DFT results

formula & system & functional & remark & result \\
\hline
amorphous In-Ga-Zn oxide (In:Ga:Zn = 1:4:1) & Ga atom (neighbours O at 1.80, 1.83, 1.98 and 2.23 Å; nearest metal Zn at 2.62 Å; 1.98 Å from the defect) at an O vacancy (charge +1; the missing O was bonded to 1 Ga and 2 Zn; nearest metals Zn at 1.6 Å, Ga at 2.0 Å, Zn at 2.2 Å, Ga at 3.2 Å and In at 3.6 Å) & HSE06 on r2SCAN geometries & a learned potential made the glass; this form is never the stable one in HSE06 & s contribution to the local spin moment in the PAW sphere 0.048 electrons; α minus β p-electron population in the atom's PAW sphere 0.080 electrons; on-site d spin population (PAW sphere) 0.016 electrons \\
cubic diamond (carbon) & fluorine interstitial, neutral charge state with 1 unpaired electron & HSE06 (partly with r2SCAN force constants) + T-matrix and Boltzmann transport & the same calculation in r2SCAN missed its lab check; leaves out scattering by the defect's spin or reorientation; from a small supercell, whose images affect the defect strongly; rough, as an atom is too loosely held to be harmonic & threshold defect concentration (10% decrease in lattice thermal conductivity κ_lat, 300 K) 2.3e+18 per cm³; threshold defect concentration (50% decrease in lattice thermal conductivity κ_lat, 300 K) 4.3e+19 per cm³ \\
clean Si0.75Ge0.25(001)-2×1 & band of the rock of GeH3 bonded to Si (mixed with the motion of the slab's own bonds; 2 modes per cell) at the reacting site after the step GeH4(g) → GeH3* + H* (at the two atoms of one dimer (bare Si and bare Si)), computational cell 2.4 nm² in area & r2SCAN+rVV10 & not checked against measurements; this method's intensities are noisy on Si and Ge, and weak ones by twofold or more; the product may have lower forms & infrared intensity I⊥ (per cell, field perpendicular to the surface plane) 1.3 km/mol \\
bare Cu(111) & full inhibitor layer of 1,3-dimethylimidazol-2-ylidene (bound by IMe → C5H7N2* + ½ H2), 1.48 nm² cell, 3.4 molecules per nm² & r2SCAN+rVV10 & - & work function (WF) 1.78 eV \\
gaseous Al(OSiH3)⁺ & doublet, cation of: (siloxo)aluminium & ωB97X-D3(BJ) & - & vibrational zero-point energy 0.818 eV; lowest vibrational frequency in the harmonic approximation 97 cm-1; largest harmonic wavenumber 2321 cm-1 \\
Al-site Mg paired with Al-site Hf at the (11-20) 180° domain boundary in AlN (wurtzite) & IDB in the armchair configuration, complex in the 0 charge state occupying (0.333, 0.667, 0) and (-0.333, 0.333, -0.5) of the nonpolar parent structure, one every 107 Å² of wall & r2SCAN on r2SCAN+rVV10 geometries & not checked against measurements & defect–domain-wall binding energy (positive = attractive) 0.013 eV; abs(ΔE) between the two domains 0.064 eV \\
(111)-oriented CoSi₂ with a bare surface ending in the atomic planes Si, Co, Si & surface Co atom (bonded to 7 Si, and to Si of the adsorbate; 0.4 Å below the adsorbate-free surface's top heavy atom) beside reacted SiHCl3 (split into Cl2Si (on Co and Si), H (on Si) and Cl (on Co and Si)), adsorption density 0.91 nm⁻² & r2SCAN ΔSCF on r2SCAN+rVV10 geometries & its lab check passed, but had no case like this; its calibration, in a metal, may not carry over; other products may be lower & EB(Co 2p3/2) (EF = 0, calibrated to one experimental line) 778.93 eV \\
the gas-phase dissociative ionization e⁻ + AsF2Br → AsF2 + Br⁺ + 2 e⁻ & - & ωB97M-V//ωB97X-D3(BJ) & not checked against measurements & thermodynamic threshold energy at 0 K 14.48 eV \\